{"formula": "single gas-phase pair of neutral Sc and Tc atoms", "case": "lowest electronic state identified", "xc": "scalar-relativistic r²SCAN", "energy of the highest occupied orbital at an internuclear distance of 0.6 Å [eV]": -3.39, "energy of the highest occupied orbital at an internuclear distance of 0.7 Å [eV]": -3.20, "energy of the highest occupied orbital at an internuclear distance of 0.8 Å [eV]": -3.70, "energy of the highest occupied orbital at an internuclear distance of 0.9 Å [eV]": -4.71, "energy of the highest occupied orbital at an internuclear distance of 1 Å [eV]": -5.75, "energy of the highest occupied orbital at an internuclear distance of 1.1 Å [eV]": -5.49}
{"formula": "α-cristobalite SiO2(101) with 4.9 single silanols per nm²", "case": "band of the Mo-O stretch of O bonded to Mo and Si (mixed with the Si-O stretch of O bonded to Mo and Si; one mode per cell) at the reacting site after the step O-MoCl4* + H2O → O-MoCl3(OH)* + HCl (earlier: MoCl5 binds at O-H and loses Cl as HCl), 1.6 nm² cell", "xc": "rev-vdW-DF2", "remark": "the product may have lower forms", "average length of the stretching bonds [angstrom]": 1.816}
{"formula": "P42/nmc-phase Hf0.5Zr0.5O2 with 6.25% Y and 3.12% Ti cation substitution, compensated by vacancies on 1.56% of the O sites", "case": "fully relaxed, single Zr15Hf14Y2TiO63 SQS", "xc": "HSE06 on r²SCAN+rVV10 geometries", "remark": "the same calculation in r2SCAN+rVV10 missed its lab check", "E − E_Pca2_1 [meV per formula unit]": 9.6}
{"formula": "solid Ti(C15H27NSi)(C4H6) (C15H27NSi has SMILES Cc1c(C)c(C)[c-]([Si](C)(C)[N-]C(C)(C)C)c1C, C4H6 has SMILES C=CC=C)", "case": "molecular crystal, space group P212121, 4 formula units per primitive cell, an ordered model of a disordered crystal", "xc": "rev-vdW-DF2", "mean bond length ⟨d(Ti–N)⟩ [angstrom]": 1.998, "mean bond length ⟨d(Ti–C)⟩ [angstrom]": 2.314, "closest approach of carbon and hydrogen atoms in different molecules [angstrom]": 2.58, "min. intermol. H-H dist. [angstrom]": 2.20, "min. intermol. C-C dist. [angstrom]": 3.42}
{"formula": "HfRe2", "sg": "P63/mmc", "case": "r2SCAN structure", "xc": "PBEsol + Boltzmann transport with a constant mean free path", "remark": "the same calculation in r2SCAN missed its lab check", "ordinary Hall effect (OHE) coefficient in a weak a-axis magnetic field at 295 K (negative for electrons) [×10⁻¹⁰ m³/C]": -0.698, "ordinary weak-field Hall coefficient at 295 K with the field along the c axis (negative for electron-like carriers) [×10⁻¹⁰ m³/C]": 3.84, "direction-averaged ordinary low-field Hall coefficient R_H at 295 K (negative for electrons) [×10⁻¹⁰ m³/C]": 0.816}
{"formula": "Si at the Σ5 (210)[001] symmetric tilt grain boundary in fcc Rh", "case": "substitutional at Rh site, 6.19 solute atoms/nm²", "xc": "r2SCAN", "remark": "the solute changed the boundary's structure", "closest Si-Rh approach [angstrom]": 2.34, "silicon solute charge by Bader partitioning [e]": 1.05, "grain boundary expansion relative to the clean boundary, measured along the boundary normal [angstrom]": -0.33}
{"formula": "gas-phase dissociative electron attachment e⁻ + SiF3(OtBu) → SiF3 + OtBu⁻", "xc": "r²SCAN-D4//ωB97X-D3(BJ)", "remark": "not checked against measurements", "thermodynamic threshold energy at 0 K [eV]": 3.48}
{"formula": "Hg2 Rh1", "sg": "P4/mmm, tetragonal", "case": "r²SCAN geometry", "xc": "HSE06", "areal ballistic conductance for transport normal to the (001) plane [×10¹⁵ S/m²]": 0.483, "areal ballistic conductance for transport normal to the (100) plane [×10¹⁵ S/m²]": 0.439, "areal ballistic conductance for transport normal to the (110) plane [×10¹⁵ S/m²]": 0.556, "areal ballistic conductance for transport normal to the (101) plane [×10¹⁵ S/m²]": 0.441, "areal ballistic conductance for transport normal to the (111) plane [×10¹⁵ S/m²]": 0.422}